Simulation summary

bulk AlF3 [R-3c], etch reaction AlF3(s) + NMe3(g) → AlF3(NMe3)(g) / HSE06-D3(BJ)//r2SCAN+rVV10 (remark: only r2SCAN+rVV10 has a lab check's verdict) / overall ΔE per removed atom: 1.13 eV
chlorinated m-HfO$_2$($\bar{1}$11), Cl areal density 9.2 × 10¹⁴ cm⁻², reaction Hf* + 4 Cl* + 2 HBr(g) → Hf vacancy + HfCl2Br2(g) + 2 HCl(g) at a top Hf atom (originally bonded to 4 O and 3 Cl), 1.31 nm² supercell / rev-vdW-DF2//r2SCAN+rVV10 (remark: r2SCAN+rVV10 missed its lab check on which materials etch; includes the strain of a crowded layer; may include a rearrangement of the surface) / overall ΔE per removed atom: 0.80 eV
CoCl$_2$(10$\bar{1}$4), reaction Co* + 2 Cl* + 2 H2(g) → Co vacancy + CoH2(g) + 2 HCl(g) at a top Co atom (originally bonded to 5 Cl), 1.49 nm² supercell / rev-vdW-DF2//r2SCAN+rVV10 (remark: r2SCAN+rVV10 missed its lab check on which materials etch; its electronic state is in doubt) / overall ΔE per removed atom: 5.38 eV
YF$_3$(010), reaction Y* + 3 F* + PMe3(g) → Y vacancy + YF3(PMe3)(g) at a top Y atom (originally bonded to 8 F), 1.66 nm² supercell / r2SCAN+rVV10 (remark: not checked against measurements) / overall ΔE per removed atom: 5.31 eV
fluorinated rutile SnO$_2$(110) (9.3 F/nm²), reaction Sn* + 4 F* + 4 Al(CH3)3(g) → Sn vacancy + Sn(CH3)4(g) + 4 AlF(CH3)2(g) at a top Sn atom (originally bonded to 5 O and 1 F), 1.29 nm² supercell / rev-vdW-DF2//r2SCAN+rVV10 (remark: r2SCAN+rVV10 missed its lab check on which materials etch; sensitive to the slab's thickness; the last uptake includes an O atom's return to its site) / overall ΔE per removed atom: -0.69 eV
fluorinated m-HfO$_2$($\bar{1}$11) with 18.3 F/nm², reaction Hf* + 4 F* + 2 pyridine(g) → Hf vacancy + HfF4(py)2(g) (py = pyridine) at a top Hf atom (originally bonded to already come out onto the surface, 6.3 Å from its site, and has 6 F), rebuilt surface structure, A$_{cell}$ = 1.31 nm² / rev-vdW-DF2//r2SCAN+rVV10 (remark: not checked against measurements; the surface has many rebuilt forms, and lower ones may exist; the surface is metastable, as it has a lower form) / overall ΔE per removed atom: 0.24 eV
LiF(100), reaction Li* + F* + CH3CN(g) → Li vacancy + LiF(CH3CN)(g) at a top Li atom (originally bonded to 5 F), 1.18 nm² supercell / ωB97M-V//r2SCAN+rVV10 (remark: not checked against measurements) / overall ΔE per removed atom: 3.24 eV
HfF$_4$ (100) with one HfF$_4$ unit added, reaction Hf* + 4 F* + 3 SiCl4(g) → HfFCl3(g) + 3 SiFCl3(g) at the added Hf atom (originally bonded to 6 F), 1.52 nm² supercell / ωB97M-V//r2SCAN+rVV10 (remark: r2SCAN+rVV10 missed its lab check on which materials etch) / overall ΔE per removed atom: 1.16 eV
SrF$_2$(111), reaction Sr* + 2 F* + Sn(acac)2(g) → Sr vacancy + SrF(acac)(g) + SnF(acac)(g) at a top Sr atom (originally bonded to 7 F), 1.29 nm² supercell / ωB97M-V//r2SCAN+rVV10 (remark: r2SCAN+rVV10 missed its lab check on which materials etch) / overall ΔE per removed atom: 6.14 eV
fluorinated bixbyite Y$_2$O$_3$(111), F areal density 3.1 × 10¹⁴ cm⁻², reaction Y* + 3 F* + Sn(acac)2(g) → Y vacancy + YF2(acac)(g) + SnF(acac)(g) at a top Y atom (originally bonded to 3 O and 3 F), 1.94 nm² supercell / r2SCAN+rVV10 (remark: this method missed its lab check on which materials etch) / overall ΔE per removed atom: 7.69 eV
bulk solid Al$_2$O$_3$ [R-3c], etch reaction 1/2 Al2O3(s) + 3 HCl(g) + PMe3(g) → AlCl3(PMe3)(g) + 1.5 H2O(g) / HSE06-D3(BJ)//r2SCAN+rVV10 (remark: only r2SCAN+rVV10 has a lab check's verdict) / overall ΔE per removed atom: -0.17 eV
LaF$_3$(0001), reaction La* + 3 F* + 3 Ga(NMe2)3(g) → La vacancy + La(NMe2)3(g) + 3 GaF(NMe2)2(g) at a top La atom (originally bonded to 9 F), 1.33 nm² supercell / RPBE//r2SCAN+rVV10 (remark: r2SCAN+rVV10 missed its lab check on which materials etch) / overall ΔE per removed atom: 5.08 eV
δ-ZnCl2(100), reaction Zn* + 2 Cl* + 2 C2H6(g) → Zn vacancy + Zn(C2H5)2(g) + 2 HCl(g) at a top Zn atom (originally bonded to 4 Cl), 1.82 nm² cell / ωB97M-V//r2SCAN+rVV10 (remark: r2SCAN+rVV10 missed its lab check on which materials etch) / overall ΔE per removed atom: 5.84 eV
clean β-Ga$_2$O$_3$(010) surface, reaction Ga* + 3 H(Me2amd)(g) → Ga vacancy holding 3 H + Ga(Me2amd)3(g) (Me2amd = N,N'-dimethylacetamidinate) at a top Ga atom (originally bonded to 3 O), 1.37 nm² supercell / r2SCAN+rVV10 (remark: this method missed its lab check on which materials etch; the surface is metastable, as it has a lower form) / overall ΔE per removed atom: -2.70 eV
InF$_3$(01$\bar{1}$2), reaction In* + 3 F* + 2 C2H6(g) → In vacancy + InF(C2H5)2(g) + 2 HF(g) at a top In atom (originally bonded to 6 F), 1.17 nm² supercell / RPBE//r2SCAN+rVV10 (remark: r2SCAN+rVV10 missed its lab check on which materials etch) / overall ΔE per removed atom: 4.81 eV
bulk solid HfF$_4$ [C2/c], etch reaction HfF4(s) + iPrOH(g) → HfF3(OiPr)(g) + HF(g) / rev-vdW-DF2//r2SCAN+rVV10 (remark: only r2SCAN+rVV10 has a lab check's verdict) / overall ΔE per removed atom: 2.29 eV
bulk CuCl [F-43m], etch reaction CuCl(s) + NH3(g) → Cu(NH2)(g) + HCl(g) / rev-vdW-DF2//r2SCAN+rVV10 (remark: only r2SCAN+rVV10 has a lab check's verdict) / overall ΔE per removed atom: 3.42 eV
fluorinated m-ZrO$_2$($\bar{1}$11) with 18.0 F/nm², reaction Zr* + 4 F* + HCOOH(g) → Zr vacancy + ZrF3(HCOO)(g) + HF(g) at a top Zr atom (originally bonded to already come out onto the surface, 6.4 Å from its site, and has 6 F), rebuilt surface structure, A$_{cell}$ = 1.33 nm² / r2SCAN+rVV10 (remark: this method missed its lab check on which materials etch; the surface has many rebuilt forms, and lower ones may exist; the surface is metastable, as it has a lower form) / overall ΔE per removed atom: 2.74 eV
LaCl$_3$(10$\bar{1}$0), reaction La* + 3 Cl* + 2 CH4(g) → La vacancy + LaCl(CH3)2(g) + 2 HCl(g) at a top La atom (originally bonded to 8 Cl), 1.96 nm² supercell / HSE06-D3(BJ)//r2SCAN+rVV10 (remark: r2SCAN+rVV10 missed its lab check on which materials etch) / overall ΔE per removed atom: 10.56 eV
NiF$_2$(110), reaction Ni* + 2 F* + HCl(g) → Ni vacancy + NiFCl(g) + HF(g) at a top Ni atom (originally bonded to 5 F), 1.20 nm² supercell / HSE06-D3(BJ)//r2SCAN+rVV10 (remark: r2SCAN+rVV10 missed its lab check on which materials etch) / overall ΔE per removed atom: 4.57 eV
fluorine-passivated wurtzite ZnO(10$\bar{1}$0) with 11.9 fluorine atoms per nm², reaction Zn* + 2 F* + HCOOH(g) → Zn vacancy + ZnF(HCOO)(g) + HF(g) at a top Zn atom (originally bonded to 4 F and 1 O), 1.34 nm² supercell / r2SCAN+rVV10 (remark: this method missed its lab check on which materials etch; the surface is metastable, as it has a lower form) / overall ΔE per removed atom: 2.59 eV
bulk solid CoO [Fm-3m], etch reaction CoO(s) + 2 Hhfac(g) → Co(hfac)2(g) + H2O(g) / HSE06-D3(BJ)//r2SCAN+rVV10 (remark: only r2SCAN+rVV10 has a lab check's verdict; another spin state is close in energy) / overall ΔE per removed atom: -0.12 eV
fluorinated bixbyite In$_2$O$_3$(111), F areal density 3.4 × 10¹⁴ cm⁻², reaction In* + 3 F* + 3 H2(g) → In vacancy + InH3(g) + 3 HF(g) at a top In atom (originally bonded to 3 O and 3 F), 1.78 nm² supercell / HSE06-D3(BJ)//r2SCAN+rVV10 (remark: r2SCAN+rVV10 missed its lab check on which materials etch) / overall ΔE per removed atom: 6.96 eV
bulk solid ScF$_3$ [Pm-3m], etch reaction ScF3(s) + TMEDA(g) → ScF3(TMEDA)(g) (TMEDA = tetramethylethylenediamine) / r2SCAN+rVV10 / overall ΔE per removed atom: 1.36 eV
bulk NiCl2 [R-3m], etch reaction NiCl2(s) + 2 SMe2(g) → NiCl2(SMe2)2(g) / ωB97M-V//r2SCAN+rVV10 (remark: only r2SCAN+rVV10 has a lab check's verdict; another spin state is close in energy) / overall ΔE per removed atom: 0.51 eV
SnF4(001), reaction Sn* + 4 F* + 4 Hacac(g) → Sn vacancy + Sn(acac)4(g) + 4 HF(g) at a top Sn atom (originally bonded to 6 F), 1.65 nm² cell / HSE06-D3(BJ)//r2SCAN+rVV10 (remark: r2SCAN+rVV10 missed its lab check on which materials etch) / overall ΔE per removed atom: 4.52 eV
β-ZrF$_4$($\bar{1}$11) surface, reaction Zr* + 4 F* + H(Me2amd)(g) → Zr vacancy + ZrF3(Me2amd)(g) + HF(g) (Me2amd = N,N'-dimethylacetamidinate) at a top Zr atom (originally bonded to 6 F), 1.80 nm² supercell / rev-vdW-DF2//r2SCAN+rVV10 (remark: r2SCAN+rVV10 missed its lab check on which materials etch) / overall ΔE per removed atom: 2.36 eV
AgCl(100), reaction Ag* + Cl* + CF3COOH(g) → Ag vacancy + Ag(CF3COO)(g) + HCl(g) at a top Ag atom (originally bonded to 4 Cl), 1.81 nm² cell / ωB97M-V//r2SCAN+rVV10 (remark: r2SCAN+rVV10 missed its lab check on which materials etch; the whole slab distorted, so it may not be the real surface) / overall ΔE per removed atom: 3.55 eV
bulk solid CaF$_2$ [Fm-3m], etch reaction CaF2(s) + 2 Hhfac(g) → Ca(hfac)2(g) + 2 HF(g) / HSE06-D3(BJ)//r2SCAN+rVV10 (remark: only r2SCAN+rVV10 has a lab check's verdict) / overall ΔE per removed atom: 2.81 eV
bulk solid MgCl$_2$ [R-3m], etch reaction MgCl2(s) + CF3COOH(g) → MgCl(CF3COO)(g) + HCl(g) / RPBE//r2SCAN+rVV10 (remark: only r2SCAN+rVV10 has a lab check's verdict) / overall ΔE per removed atom: 1.38 eV
bulk solid CuCl$_2$ [C2/m], etch reaction CuCl2(s) + NH3(g) → CuCl2(NH3)(g) / RPBE//r2SCAN+rVV10 (remark: only r2SCAN+rVV10 has a lab check's verdict) / overall ΔE per removed atom: -0.32 eV
anatase TiO$_2$(101) covered with 10.3 F per nm², reaction Ti* + 4 F* + 4 Sn(acac)2(g) → Ti vacancy + Ti(acac)4(g) + 4 SnF(acac)(g) at a top Ti atom (originally bonded to 4 O and 2 F), 1.16 nm² supercell / RPBE//r2SCAN+rVV10 (remark: r2SCAN+rVV10 missed its lab check on which materials etch) / overall ΔE per removed atom: 2.16 eV